DFT results

the third transition state in the aqueous cleavage of the Si-O bond of Si(OSiH3)3-OH (a cluster model of SiO2) by NH3, 3 further explicit waters, etchant at 1 mol/L, associative path; at this point: H transfer
functional: ωB97M-V/SMD//B3LYP-D4
Si(central)–O(leaving) Wiberg index: 0.56
partial charge on the central Si from IAO population analysis: 1.82 e
IAO atomic charge on the departing O atom: -0.77 e

zinc-blende Ge0.5Si0.5, nickel at an interstitial site, ordered model, charge q = 0
functional: r2SCAN + T-matrix
remark: not checked against measurements; the real, disordered material conducts heat much less well; rough, as an atom is too loosely held to be harmonic
lowest phonon resonance frequency (sharp or broad resonance) in the scattering phase shifts: 1.7 THz

InP (F-43m), In on P's site at the P core of the 30° Shockley partial, Burgers vector 1/6⟨112⟩, line along ⟨110⟩, glide plane (111), core structure: glide set, with its core atoms paired along the line, one defect per 16.7 Å of line
functional: DFT-r2SCAN
remark: this method missed its lab check in Si
segregation energy from the bulk (charge state +1) to the dislocation core (charge state 0), Fermi level at mid-gap, sign chosen so that positive means attraction: 1.53 eV
segregation energy to the dislocation for charge state 0, sign chosen so that positive means attraction: 1.50 eV
segregation energy to the dislocation for charge state -1, sign chosen so that positive means attraction: 1.46 eV

rock-salt magnesium oxide, technetium at the magnesium position, total magnetic moment 3 μB for q = +2 and 2 μB for q = +1
functional: DFT-r2SCAN
remark: such barriers missed their lab check, and real ones can be far lower
Marcus barrier height for electron trapping at the defect with charge +2: 1.10 eV
classical h⁺ capture barrier (CCD curve crossing, q_initial = +1): 0.35 eV
hole capture barrier from Marcus theory (initial charge state +1): 0.33 eV